Ge3Si2C7 (Cm), +2.4% biaxial strain in the (100) plane
functional: PBE
calculated VBM–CBM gap: 0.00 eV

TaNbCN (#156), [0001] axis strained uniaxially by +1.2%
functional: r2SCAN
volume per atom: 11.3 Å³ per atom

In2PAs (#115), [100] axis strained uniaxially by +1%
functional: GFN1-xTB (tight binding)
volume per atom: 27.3 Å³ per atom

calcium gallium nitride (Ca3Ga2N4) (#15)
functional: GLLB-SC
calculated lowest direct bandgap: 3.632 eV

β-Sn3N4 (P63/m), -1.5% uniaxial strain along [11-20]
functional: PBE
cell length c: 3.476 Å
crystal density: 5.721 g/cm^3
mean nearest-neighbour distance: 2.050 Å
minimum distance from N to its nearest neighbors: 2.045 Å
maximum distance from N to its first-shell neighbors: 2.079 Å
mean lateral strain ε_lat: 0.537 %
observed: unstrained Sn3N4 (γ, spinel, Fd-3m): density 7.42 g/cm³

TiMoH (Cm), -2.4% biaxial strain in the (100) plane
functional: r2SCAN
DOS within ~0.2 eV of EF: 0.687 states/eV per atom
average vF: 3.689 10⁵ m/s

ScRuFe2O6 (R3)
functional: PET-OMat-S (machine-learned potential)
volume per atom: 11.0 Å³ per atom

BaSrZr2O6 (Amm2)
functional: PBE
unit-cell edge length a: 8.406 Å
b: 5.946 Å
cell length c: 5.957 Å
crystal density: 5.615 g/cm^3
mean nearest-neighbour distance: 2.238 Å

manganese zinc telluride (MnZn2Te3) (#8), [100] axis strained uniaxially by -0.8%
functional: PBE
net spin moment: 0.00 μB per atom

Li4SrTe2Br2 (P4/mmm)
functional: PBE
volume per atom: 30.1 Å³ per atom

Ga2Al2P3As (#6), (100) biaxial strain, ε = +2.4%
functional: PET-OMAD-S (machine-learned potential)
volume per atom: 21.6 Å³ per atom

Ti3P2Se3 (#189)
functional: PET-OMAD-S (machine-learned potential)
E_f: -0.77 eV/atom

NbTiGeSi3 (#5)
functional: PET-MAD-S 1.6 (machine-learned potential)
G_Hill: 116.2 GPa
Young's modulus (Voigt–Reuss–Hill average): 273.9 GPa

CuGaSeTe (#24), (001) biaxial strain, ε = +2%
functional: PET-MAD-S 1.6 (machine-learned potential)
frequency of the lowest Γ-point optical mode (negative values denote imaginary frequencies): 57.14 1/cm

silver bismuth sulfide (AgBiS2) (#166), [11-20] axis strained uniaxially by +3.6%
functional: PBE
calculated lowest direct bandgap: 1.119 eV

scandium indium nitride (Sc4InN5) (#166), (0001) biaxial strain, ε = -0.8%
functional: PBE
unit-cell edge length a: 3.205 Å
cell length c: 39.42 Å
crystal density: 5.180 g/cm^3
mean nearest-neighbour distance: 2.258 Å
minimum distance from In to its nearest neighbors: 2.319 Å
maximum distance from In to its first-shell neighbors: 2.319 Å

alpha-Si3N4, (0001) biaxial strain, ε = -1.2%
functional: PBE
relative change in the (0001) interplanar spacing: 0.684 %

Sc4ZnPb intermetallic (#187)
functional: PBE
E_f: -0.28 eV/atom

Re2Al intermetallic (#139)
functional: PBE
frequency of the lowest Γ-point optical mode (negative values denote imaginary frequencies): 203.3 1/cm

tantalum titanium vanadium carbide (Ta2TiVC4) (#12)
functional: optB86b-vdW
calculated VBM–CBM gap: 0.00 eV

Ti2CrFe intermetallic (#123), at the lattice parameters of V2CrFe
functional: TPSS
DOS within ~0.2 eV of EF: 0.842 states/eV per atom
average vF: 4.283 10⁵ m/s

Ga2SeS (#156), (0001) biaxial strain, ε = -1.5%
functional: HSE06@PBE
calculated VBM–CBM gap: 2.10 eV

zirconium tungsten oxide (ZrWO5) (#107)
functional: GLLB-SC
calculated lowest direct bandgap: 3.415 eV

ScSbSeTe2 (#8)
functional: PET-OMat-S (machine-learned potential)
remark: without LO-TO splitting
top zone-centre optical mode: 240 1/cm